DFT results

With r2SCAN+D3(BJ), we obtain for antimonselite (Sb2Se3) (+3% (100) biaxial strain) a directionally averaged hole effective mass (harmonic mean) of 0.911 m_e, an E_strain of 9.997 meV/atom and a half-trace of the in-plane stress tensor (compression negative) of 1.851 GPa.

With DFT-PBE, we obtain for an atomically thin sheet of GaTe (remark: doubtful) a directionally averaged hole effective mass (harmonic mean) of 1.800 m_e.

With DFT-PBE, we obtain for BaCuFO in P4/nmm (remark: doubtful) a directionally averaged hole effective mass (harmonic mean) of 3.952 m_e.

Calculations on HfSSe3Sn in P3m1 (+2% equibiaxial strain in (0001), other strain components zero) with PBE+D3(BJ) yield a directionally averaged hole effective mass (harmonic mean) of 0.525 m_e, an E_strain of 8.337 meV/atom and a half-trace of the in-plane stress tensor (compression negative) of 2.688 GPa.

With r2SCAN+rVV10, we obtain for Pb2TiSnO6 in P4/mmm a directionally averaged hole effective mass (harmonic mean) of 0.509 m_e.

Calculations on ordered Hf0.75Zr0.25Se2 in C2/m (-1% (100) biaxial strain) with r2SCAN+rVV10 yield a directionally averaged hole effective mass (harmonic mean) of 0.261 m_e.

With RPBE, we obtain for ordered In0.5Al0.5N in Cm (uniaxial [100] strain of -1.5%) a directionally averaged hole effective mass (harmonic mean) of 0.362 m_e, an E_strain of 1.994 meV/atom and an axial stress under uniaxial loading (tensile positive) of -3.064 GPa.

Calculations on Ge2N8Si3Sn in Pm (under 15 GPa pressure) with DFT-PBEsol (remark: doubtful) yield a directionally averaged hole effective mass (harmonic mean) of 1.232 m_e.

With AM05, we obtain for Cl2Mg4NP in I-4m2 a directionally averaged hole effective mass (harmonic mean) of 0.907 m_e.

Calculations on Ag4Br5Na in C2/m (+0.8% (001) biaxial strain) with GFN1-xTB (tight binding) (remark: doubtful) yield a directionally averaged hole effective mass (harmonic mean) of 1.064 m_e.

With DFT (r2SCAN), we obtain for O9Ta2Te2 in Fdd2 (at the lattice parameters of Te2V2O9) a directionally averaged hole effective mass (harmonic mean) of 1.358 m_e.

Calculations on LaNaO6Zr2 in Cmmm with PBEsol+U (remark: doubtful) yield a directionally averaged hole effective mass (harmonic mean) of 1.562 m_e.

Calculations on Ba2Bi2O2Se3 in C2/m (uniaxial [010] strain of -0.75%) with DFT-PBE yield a directionally averaged hole effective mass (harmonic mean) of 0.523 m_e.

Calculations on BaKNbO6Zr in F-43m (+0.8% (001) biaxial strain) with DFT-PBEsol (remark: doubtful) yield a directionally averaged hole effective mass (harmonic mean) of 1.397 m_e.

With DFT-PBEsol, we obtain for Ag2TaSbO6 in R-3 (+5.4% shear strain between [1-100] and [0001]) (remark: doubtful) a directionally averaged hole effective mass (harmonic mean) of 1.608 m_e.

With DFT-PBEsol, we obtain for ordered Ga0.5Al0.5P in P-4m2 (-2.4% equibiaxial strain in (100), other strain components zero) a directionally averaged hole effective mass (harmonic mean) of 0.287 m_e, an E_strain of 16.37 meV/atom and a half-trace of the in-plane stress tensor (compression negative) of -5.521 GPa.

With DFT (r2SCAN), we obtain for La5YO9 in R3 (remark: doubtful) a directionally averaged hole effective mass (harmonic mean) of 2.207 m_e.

Calculations on ordered W0.5Mo0.5O2 in P-3m1 with DFT-PBE yield a directionally averaged hole effective mass (harmonic mean) of 0.540 m_e.

With GFN1-xTB (tight binding), we obtain for ordered CuI0.25Cl0.75 in P-43m a directionally averaged hole effective mass (harmonic mean) of 1.949 m_e.

With PBE+D3(BJ), we obtain for CaF4Pb in P4/nmm (remark: doubtful) a directionally averaged hole effective mass (harmonic mean) of 3.247 m_e.

Calculations on H2NNa in I-4 with DFT-PBEsol (remark: doubtful) yield a directionally averaged hole effective mass (harmonic mean) of 4.320 m_e.

With DFT-PBEsol, we obtain for ordered Ga0.5Al0.5N in P3m1 a directionally averaged hole effective mass (harmonic mean) of 0.621 m_e.

Calculations on ordered Mg0.4Zn0.6O in Imm2 with DFT-PBEsol yield a directionally averaged hole effective mass (harmonic mean) of 1.186 m_e.

With PBEsol+D3(BJ), we obtain for La4O3S3 in P2/m (at 3 GPa) (remark: doubtful) a directionally averaged hole effective mass (harmonic mean) of 0.604 m_e.

Calculations on Ge3PbS4 in Pm with DFT (r2SCAN) yield a directionally averaged hole effective mass (harmonic mean) of 1.205 m_e.

With DFT (r2SCAN), we obtain for Cd4ClIP6 in C2 (+0.8% (010) biaxial strain) a directionally averaged hole effective mass (harmonic mean) of 0.547 m_e, an E_strain of 0.582 meV/atom and a half-trace of the in-plane stress tensor (compression negative) of 0.647 GPa.

With DFT-PBE, we obtain for InLaSeTe in R3m a directionally averaged hole effective mass (harmonic mean) of 0.263 m_e, an arithmetic mean of the Voigt and Reuss shear moduli of 17.54 GPa, a modulus of elasticity (Hill average) of 44.31 GPa, an elastic tensor component C11 of 56.60 GPa and an elastic tensor component C12 of 17.61 GPa.

Calculations on N2SiZn in P3m1 with PBE+D3 yield a directionally averaged hole effective mass (harmonic mean) of 0.601 m_e.

With rev-vdW-DF2, we obtain for Ga4SSe2Te in Cm (-1.2% (001) biaxial strain) a directionally averaged hole effective mass (harmonic mean) of 0.283 m_e, an E_strain of 1.943 meV/atom and a half-trace of the in-plane stress tensor (compression negative) of -0.981 GPa.

Calculations on ordered Mg0.5Zn0.5O in C2/m with DFT (r2SCAN) (remark: doubtful) yield a directionally averaged hole effective mass (harmonic mean) of 1.054 m_e.

Calculations on Al3Ga2InN6 in P3m1 with DFT-PBEsol yield a directionally averaged hole effective mass (harmonic mean) of 0.734 m_e.

Calculations on In2AlBZrO6 in R3m with DFT-PBEsol (remark: doubtful: it relaxed to a cell whose proportions differ from the given one's by over 8%) yield a directionally averaged hole effective mass (harmonic mean) of 0.555 m_e.